Calculated properties

| crystal | space group | functional | remark | ΔH_f [eV atom⁻¹] |
|---|---|---|---|---|
| KRb3Sr4Bi4 | I4mm | rev-vdW-DF2 | doubtful: it includes the strain energy of another functional's geometry | -0.7 |
| Cd3ZnS4 | R3m | MACE-MPA-0 (machine-learned potential) | - | -0.7 |
| CsCaScF6 | P-6 | PBEsol | - | -3.6 |
| In6PAs5 | C222 | PET-MAD-S 1.6 (machine-learned potential) | - | -0.4 |
| TaMo2C3 | P-6m2 | PBEsol | - | -0.2 |
| WNi2Pt2 | C2/m | PBEsol | - | -0.3 |
| Ru2Al3 | I4/mmm | PBEsol | - | -0.7 |
| ScHf2N | Cmmm | r²SCAN+SOC | - | -1.0 |